Simulation summary

* CdI2-type hafnium diselenide, Pb at the Hf position (PbHf), site fraction 1/9: SevenNet-l3i5 (machine-learned potential) (remark: doubtful: it includes the strain energy of another functional's geometry) substitutional energy 3.8 eV
* CrSnS2 (space group P-1), N substituting for S, 1 in 16: r2SCAN meta-GGA (remark: doubtful: it includes the strain energy of another functional's geometry) substitutional energy 4.5 eV
* rhombohedral β-CuCNS, Se at the S position (SeS), site fraction 1/8: r2SCAN+D3(BJ) substitutional energy 0.7 eV
* Hf2Ge (space group I4/mcm), vanadium at the Ge position, site fraction 1/8: DFT (PBEsol) substitutional energy 3.2 eV
* Sr4Cu3Ga (space group Pmm2), Sn at the Cu position (SnCu) (site 2 of 3), site fraction 1/12: DFT (PBEsol) substitutional energy -1.3 eV
* ThSi2-type YSi2 (space group I41/amd), Hf substituting for Y, 1 in 10: PET-OMAD-S (machine-learned potential) substitutional energy 1.2 eV
* TaPd (space group P4/nmm), Au at the Pd position (AuPd), site fraction 1/16: optPBE-vdW (remark: doubtful: it includes the strain energy of another functional's geometry) substitutional energy 0.6 eV
* Pb7S2Se3Te2 (space group P-1), Cl at the Se position (ClSe) (site 1 of 2), site fraction 1/6: BEEF-vdW (remark: doubtful: it includes the strain energy of another functional's geometry) substitutional energy -0.4 eV
* CoAl4 (space group I4/mmm), Ga at the Al position (GaAl) (12-fold site), site fraction 1/36: PET-OMat-S (machine-learned potential) substitutional energy 0.1 eV
* Hg4Zn3Te7 (space group Cm), In at the Hg position (InHg) (site 4 of 4), site fraction 1/12: PET-OMAD-S (machine-learned potential) substitutional energy -0.3 eV
* Al3PSb2 (space group P3m1), Si at the P position (SiP) (site 2 of 2), site fraction 1/8: r2SCAN+D3(BJ)-ATM+SOC substitutional energy 1.8 eV
* Ti2PSb (space group P63/mmc), Ge at the Sb position (GeSb), site fraction 1/8: PET-OMat-S (machine-learned potential) substitutional energy 0.2 eV